Calculated properties

r2SCAN run on vysotskite (palladium sulfide) (P4_2/m), under uniaxial strain of -1.2% in the [100] direction (remark: doubtful: the gap is so narrow that the bands may be crossed or inverted) finished: theoretical energy gap = 0.11 eV [lab value: unstrained PdS (P42/m): band gap 1.6 eV]